First-principles data

trigonal Al<sub>2</sub>LaGe<sub>2</sub> (space group P-3m1, No. 164), biaxial ε<sub>∥</sub> = -1.5%, (0001) plane by GGA-PBEsol -> density of states within about 0.2 eV of the Fermi level 0.381 states/eV per atom, energy relative to the unstrained cell 3.699 meV/atom, mean in-plane stress, positive in tension -1.764 GPa